[optB88-vdW//rev-vdW-DF2] dissociation of adsorbed CH₃NH₂ into CH₃NH* and H* on Al-terminated θ-CuAl₂(001) (remark: not checked against measurements): ΔE_rxn (species adsorbed separately) = -0.36 eV
[RPBE//rev-vdW-DF2] splitting of adsorbed cyclo[CH(SiI₃)CHCHCHCH] into surface-bound cyclopentadienyl and SiI₃ on the silicon-terminated (210) face of TiSi (lattice constants b < c < a) (remark: not checked against measurements; an adsorbate has partly split): ΔE_rxn (species adsorbed separately) = -1.04 eV
[HSE06-D3(BJ)//r2SCAN+rVV10] clean (110)-oriented AlAs surface, reaction Ga(CH3)3(g) → Ga(CH3)2* + CH3* (dissociative adsorption; Ga(CH3)2 goes to the As atom and CH3 to the Al atom) at two bonded surface atoms (bare Al and bare As), surface cell area 1.36 nm² (remark: not checked against measurements): reaction energy with the separated reactants as the zero of energy, to the product = -1.90 eV
[r2SCAN+rVV10//rev-vdW-DF2] HCl_ads + O_ads -> OH_ads + Cl_ads on RhAl(110) (mixed Al/Rh-terminated) (remark: not checked against measurements): ΔE_rxn (species adsorbed separately) = -1.33 eV
[r2SCAN+rVV10//rev-vdW-DF2] reaction Rh(Cp)* → Rh(cyclo[CCHCHCHCH])* + H* on Rh(111) (remark: this method puts whole depositions too far uphill; the slab's lower magnetic state isn't used): ΔE_rxn (species adsorbed separately) = -0.23 eV
[r2SCAN+rVV10] W(110) with 8.0 F per nm² on its terrace, etch step *WO2 + *F → WO2F(g) (the W is an adatom, and takes F from the terrace), 1.13 nm² cell (remark: not checked against measurements): reaction energy to the adsorbed products, before desorption = 0.00 eV, ΔE_r to the lowest-energy adsorbed product found = -0.29 eV
[rev-vdW-DF2] reaction MoCp(CO)(NO)* → MoCp(NO)* + CO* on Mo(321) (remark: this method puts whole depositions too far uphill): ΔE_rxn (species adsorbed separately) = 0.02 eV
[rev-vdW-DF2//r2SCAN+rVV10] bare TiN(100), reaction [C5H7O2]* + Ru(C6H6)(chd) → [C5H7O2]Ru(C6H6)* + chd (Ru(C6H6)(chd) = (benzene)(1,3-cyclohexadiene)ruthenium) at a full inhibitor layer of acetylacetone (enol) (bound by Hacac → C5H7O2* + ½ H2; 3.4 per nm²), less one molecule per cell,, 1.78 nm² cell (remark: not checked against measurements; a spectator ligand has slipped on or left its metal; the separated products may be too high): net reaction energy with reactants and products at infinite separation = 2.20 eV
[optB88-vdW//rev-vdW-DF2] surface reaction NBN_ads → BN_ads + N_ads on single-crystal Ir(111) (remark: not checked against measurements): ΔE_rxn (species adsorbed separately) = -0.38 eV
[r2SCAN on r2SCAN+rVV10 geometries] amorphous hydrogenated silicon carbide (a-SiC:H) containing 42 at.% hydrogen (Si₄₀C₄₄H₆₀ model), reaction Si-Si + HF → Si-F + H-Si of one molecule with one Si-Si bond, at one 2.49 Å bond picked for a low product, with the attacked Si bonded to 1 H, 2 C and 1 Si, and the leaving Si to 3 C and 1 Si at angles of 98°, 107° and 135° to the bond (remark: the same calculation in r2SCAN+rVV10 missed its lab check on reaction energies; the glass is a bond-switching model): ΔE_r with respect to the isolated gas molecule and the empty glass host (exothermic if < 0) = -2.04 eV
[RPBE//rev-vdW-DF2] formation of Mo(NH)Cl₂* and HCl* from Mo(HCl)(NH)Cl₂* on the Mo/N-terminated (001) facet of β-phase Mo₂N (remark: this method puts whole depositions too far uphill): ΔE_rxn (species adsorbed separately) = -0.12 eV
[rev-vdW-DF2//r2SCAN+rVV10] amorphous Si3N4 with 4.3 NH2 and 4.3 NH per nm², reaction N-H* + Hf(MeCp)2Me(OMe) → N-Hf(MeCp)2(OMe)* + CH4 (Hf(MeCp)2Me(OMe) = methoxo(methyl)bis(methylcyclopentadienyl)hafnium) at a full inhibitor layer of acetylacetone (enol) (bound by Hacac + NH2* → C5H7O2* + NH3; 3.4 per nm²), less one molecule per cell,, 1.16 nm² cell (remark: not checked against measurements; its edge-sharing tetrahedra may be unusually reactive; one patch of a glass that a learned potential made; the slab has a lower form): reaction energy to the adsorbed products, relative to the separated reactants = 0.47 eV
[RPBE//rev-vdW-DF2] W(OH)_ads + H_ads -> W_ads + H₂O_ads on t-WSi₂(112) (Si-terminated) (remark: this method puts whole depositions too far uphill): ΔE_rxn (species adsorbed separately) = 2.17 eV
[optB88-vdW//rev-vdW-DF2] the reaction SiI2OCH(CH3)2* → CH3CH(CH3)O* + SiI2* on Si-terminated C54-TiSi2(111) (remark: not checked against measurements): ΔE_rxn (species adsorbed separately) = 0.33 eV
[r2SCAN on r2SCAN+rVV10 geometries] hydrogenated amorphous silicon nitride (a-SiN:H, 20 at.% H, Si₄₄N₆₂H₂₆ supercell), reaction Si-N + HF → Si-F + H-N of one molecule with one Si-N bond, lowest obtained in a survey of bonds of the same type (remark: the same calculation in r2SCAN+rVV10 missed its lab check on reaction energies; the glass is a bond-switching model): ΔE_r with respect to the isolated gas molecule and the empty glass host (exothermic if < 0) = -1.83 eV
[r2SCAN+rVV10//rev-vdW-DF2] decomposition SiHCl₂* → SiCl₂* + H* over Si-terminated PtSi(011), indexed with b < a < c (remark: not checked against measurements): ΔE_rxn (species adsorbed separately) = -0.32 eV